DFT results

According to HSE06-D3(BJ)//r2SCAN+rVV10, the etch step F2(g) → F (on a further Si) + F (on the site's neighbour Si and the site's own Sn), with the surface's Si-Sn (the named bond) parted (the first reaction of F2 near the Sn-Si back bond of (*Si)2SnF2; once the site has reacted with 1 F2; Sn in place of the reacting Si atom) on Si(100)-(2×1), with one F on each dimer atom (1.18 nm² cell) (remark: r2SCAN+rVV10 missed its lab check on barriers; another bond may react more easily; the saddle may be that of another motion) has an activation barrier relative to the adsorbed reactants of 0.04 eV, a TS energy relative to isolated reactants of 0.01 eV, a back-reaction barrier of 5.51 eV and an overall Ea (max. rise from any state to a later state) of 0.04 eV.
According to scalar-relativistic r2SCAN, an isolated neutral As–I atom pair (lowest electronic state found, relative to the separated-atom limit) (remark: not checked against measurements) has a V(r = 0.7 Å) of 855.6 eV, a V(r = 0.8 Å) of 520.9 eV, a V(r = 0.9 Å) of 320.7 eV, a V(r = 1 Å) of 203.5 eV, a V(r = 1.1 Å) of 133.3 eV and a V(r = 1.2 Å) of 89.16 eV.
At the transition-state theory on PBE0-D3(BJ) on r2SCAN+rVV10 geometries level, one N2 molecule in a-Si:H supercell of composition H12Si108 (hydrogen atomic fraction 10%) (remark: not checked against measurements; a learned potential made the glass; for the intact gas, which may also react with the glass; may be too low, as a cell with no path isn't counted; uncertain by an order of magnitude or more; a real film may be far more permeable; in some cells the gas is partly an ion, which semilocal DFT favours) shows a median log10 gas permeability over 3 cells (mol·m⁻¹·s⁻¹·Pa⁻¹, dilute limit, 25 °C) of -57.4, a median log10 gas permeability over 3 cells (mol·m⁻¹·s⁻¹·Pa⁻¹, dilute limit, 200 °C) of -41.9 and a median log10 gas permeability over 3 cells (mol·m⁻¹·s⁻¹·Pa⁻¹, dilute limit, 400 °C) of -34.0.
According to optB88-vdW//rev-vdW-DF2, the decomposition of surface-bound CF3C(O)CHC(CF)O to surface-bound CC(O)CHC(CF3)O and fluorine adatom on Ru(0001) (remark: the same calculation in rev-vdW-DF2 missed its lab check) has a barrier height from the adsorbed reactant to the transition state of 0.46 eV.
According to r2SCAN with semicore states, a Zn atom (bonded to 5 O at 1.99 to 2.14 Å) in amorphous In-Ga-Zn-O (In:Ga:Zn = 5:1:3) (defect-free, melt-quenched sample 3) (remark: such values missed their lab check; a learned potential made the glass) has an electric quadrupole interaction constant C_Q(⁶⁷Zn) of 18.1 MHz.
At the r2SCAN+rVV10 level, the reaction Si-H + HBr → Si-Br + H2 of one molecule with one Si-H bond in hydrogenated amorphous silicon carbonitride (a-SiCN:H, 39 at.% H, Si36N22C28H54 cell) (at one 1.49 Å bond picked for a low product, with the attacked Si bonded to 1 H and 3 N, and the leaving H to 1 Si, before the molecule comes) (remark: the glass is a bond-switching model) shows a QTAIM charge of the attacked Si center of 2.97 e and a net Bader charge on the departing H of -0.68 e.
At the r2SCAN level, an O atom (bonded to 4 In; 3.55 Å from the defect) at interstitial H (charge +1; as a hydroxyl; nearest metals In at 2.6 Å, In at 2.6 Å, In at 2.9 Å, In at 3.2 Å and Ga at 3.4 Å) in amorphous indium gallium oxide with an atomic In:Ga ratio of 2:1 (remark: such values missed their lab check; a learned potential made the glass) shows a ¹⁷O quadrupole coupling C_Q (eQV_zz/h) of -2.13 MHz and a quadrupolar asymmetry parameter ηQ of 0.22.
According to r2SCAN, Ca-doped m-HfO2 (P21/c), 3.12 cat% Ca, with 1.56% compensating O vacancies (+1% biaxial strain relative to the polar phase's (111) plane, lowest-energy orientation for this phase, one Hf31CaO63 SQS cell) (remark: not checked against measurements) has a mean static k value at fixed strain of 18.4, a static permittivity normal to the film at fixed strain, with its long axis at about 55° to the film's normal, its twofold axis at about 55° to the film's normal and the normal within its obtuse angle of 20.1, a mean optical dielectric constant of 4.65, a smallest principal static relative permittivity, strain-clamped of 15.8, an intermediate principal component of the static permittivity tensor (clamped) of 19.2 and a largest principal static relative permittivity ε^S of 20.3.
According to r2SCAN, the C-H pair (interstitial C and interstitial H) in Cu in Fm-3m (108-site supercell, 5.08 Å apart, sharing no host neighbours, C beside 6 Cu, H beside 6 Cu) (remark: not checked against measurements) has a pair binding energy (positive when binding is favorable) of -0.003 eV.
At the LAK on r2SCAN geometries level, an O atom (bonded to 2 In and 2 Ga; 3.37 Å from the defect) at interstitial H (charge +1; as a hydroxyl; nearest metals Ga at 2.4 Å, In at 2.6 Å, In at 2.9 Å, In at 2.9 Å and In at 3.1 Å) in amorphous In-Ga-Zn oxide (In:Ga:Zn = 3:2:1) (remark: such values missed their lab check; a learned potential made the glass; includes a lasting rearrangement of the glass) shows a ¹⁷O quadrupole coupling C_Q (eQV_zz/h) of -2.66 MHz.
According to HSE06-D3//r2SCAN+rVV10, the CO/Cu2O(111) adsorption system with a bare substrate (0.81 intact molecules per nm²) (remark: distant slab atoms move, so it may depend on the cell's size; the surface is metastable, as it has a lower form) has an adsorption energy, defined as E(adsorbate/surface) − E(surface) − E(free adsorbate) of -1.41 eV.
At the r2SCAN+rVV10//rev-vdW-DF2 level, Mo(CH2CHCHCH2)(CH2CHCHCH) adsorbed on Mo(110) (remark: the same calculation in rev-vdW-DF2 missed its lab check) shows a formation energy referenced to solid Mo and gas-phase CH4 and H2 of 5.79 eV.
According to RPBE//r2SCAN+rVV10, the reaction O-H* + O-MoO2Cl* → (O)2MoO2* + HCl (later ligand exchange; following O-H* + MoO2Cl2 → O-MoO2Cl* + HCl; the grafted Mo is bonded to two O of the surface) on hydroxylated monoclinic HfO2(-111) with 2.3 terminal and 2.3 bridging OH/nm² (surface supercell of 1.31 nm²) (remark: r2SCAN+rVV10 missed its lab check on barriers; a higher saddle may lie on the way; a lower path may exist; the saddle may be that of another motion) has an energy barrier of 3.12 eV and a ΔE‡_rev (referenced to an intermediate) of 0.05 eV.
According to rev-vdW-DF2, the band of the antisymmetric Si-O stretch of O bonded to two Si (one mode per cell) at the reacting site after the step O-H* + SiH2I2 → O-SiH2I* + HI on α-cristobalite SiO2(101) with 4.9 single silanols per nm² (1.6 nm² cell) (remark: such values missed their lab check in r2SCAN+rVV10; the product may have lower forms) has a harmonic wavenumber of 1131 cm^-1.
According to HSE06-D3(BJ)//r2SCAN+rVV10, the reaction [C2H5O]* + Mo(NtBu)2(NMe2)2 → NMe2* + [C2H5O]Mo(NtBu)2(NMe2) (Mo(NtBu)2(NMe2)2 = bis(tert-butylimido)bis(dimethylamido)molybdenum) at a full inhibitor layer of ethanol (bound by EtOH + OH* → C2H5O* + H2O; 5.4 per nm²), less one molecule per cell, on amorphous Al2O3 with 7.2 OH per 100 Å² of surface (supercell area of 1.11 nm²) (remark: not checked against measurements; in the adsorbed product the ligand only bridges to the surface; one patch of a glass that a learned potential made; the slab has a lower form) has a reaction energy before product desorption, relative to the separated reactants of 0.34 eV.
At the rev-vdW-DF2 level, Pt(CH3)3Cp adsorbed on Si-terminated PtSi(011) (axes b < a < c) (remark: this method missed its lab check) shows a formation energy (against Pt(CH3)3Cp(g)) of -0.83 eV and a formation energy referenced to solid Pt and gas-phase CH4 and H2 of 8.51 eV.
At the HSE06 on r2SCAN geometries level, an In atom (bonded to 6 O; to 5 O without the defect; 3.40 Å from the defect) at an O vacancy (charge +2; the missing O was bonded to 2 In and 1 Zn; nearest metals Zn at 2.0 Å, In at 2.3 Å, In at 2.6 Å, Ga at 3.2 Å and Zn at 3.3 Å) in amorphous In-Ga-Zn oxide (In:Ga:Zn = 3:1:2) (remark: such values missed their lab check, which had only other elements; a learned potential made the glass) shows a quadrupole coupling constant C_Q of ¹¹⁵In of 96 MHz.
According to HSE06 on r2SCAN+rVV10 geometries, P42/nmc-phase Hf0.5Zr0.5O2 whose cation sites are 6.25% Al and whose O sites are 1.56% vacant, the vacancies compensating the dopant (0% biaxial strain relative to the polar phase's (111) plane, lowest-energy orientation for this phase, one Hf15Zr15Al2O63 SQS cell) (remark: not checked against measurements; the tetragonal cell is distorted, and is tetragonal only on average) has a top of the occupied states relative to that of the polar orthorhombic Pca2_1 film, anion-aligned of -0.12 eV and a ΔE_CBM vs polar Pca21 film (anion alignment) of 0.39 eV.
At the HSE06 on r2SCAN geometries level, an O atom (bonded to 2 Ga and 1 Zn; 2.49 Å from the defect) at an O vacancy holding two H (charge 0; as two H on metals; the missing O was bonded to 2 Ga and 1 Zn; nearest metals Ga at 1.9 Å, Zn at 2.1 Å, Ga at 2.5 Å, Ga at 3.1 Å and Zn at 3.4 Å) in a-InGaZnO4 (remark: such values missed their lab check; a learned potential made the glass) shows a ¹⁷O quadrupole coupling C_Q (eQV_zz/h) of 5.32 MHz.
At the r2SCAN-D4//PBE0-D3(BJ) level, the gas-phase reaction SiMe2(OMe)2 + HF → SiMeF(OMe)2 + CH4 (remark: not checked against measurements; the barrier from the reactants' complex may be much higher) shows a one-step barrier height in enthalpy at 298 K with respect to the free reactants of 109.4 kJ/mol.
At the r2SCAN+rVV10//rev-vdW-DF2 level, SiHN(C(CH3)(NCH(CH3)2))(CH(CH3)2) adsorbed on Ni-terminated δ-Ni2Si(100) (axes b < a < c) (remark: the same calculation in rev-vdW-DF2 missed its lab check) shows a ΔE_form (ref. CH4(g), NH3(g), SiH4(g), H2(g)) of 4.36 eV.
According to ωB97X-D3(BJ), gaseous Cu(acac)2 (name: bis(acetylacetonato)copper) has a distance between the central Cu atom and a coordinating O atom of 1.924 Å, a smallest O–Cu–O bond angle of 87 ° and a ∠(O–Cu–O)_max of 180 °.
At the r2SCAN+rVV10 level, ZB Al0.67Sc0.33N:Mg (Mg on 18.8% of cation sites, compensating V_N on 6.25% of N sites) (σ = 0, single SQS configuration, Al23Sc16Mg9N45) (remark: not checked against measurements) shows a relative energy with respect to the wurtzite phase of 138.7 meV per formula unit.
According to HSE06, a trivalent germanium center back-bonded to three silicon atoms near the SiO2/Si0.75Ge0.25(001) interface (relaxed Si0.75Ge0.25) (within Si0.75Ge0.25, 0.6 Å from interface no. 2) (remark: one site in one model; this method missed its lab check) has an isotropic 73Ge hyperfine parameter at the most spin-polarized atom in charge state 0 of -168.8 MHz.